First-principles data

formula, space group, case, theory, result
(110) HfTa₃Si₂ surface, Fmm2, d_slab = 8.8 Å, TASK, D(E) averaged from about 0.2 eV below to about 0.2 eV above EF 0.492 states/eV per atom
CaRhGeSi2, I4mm, "neutral Ge vacancy, 25-atom cell", LAK, D(E) averaged from about 0.4 eV below to about 0.4 eV above EF 0.375 states/eV per atom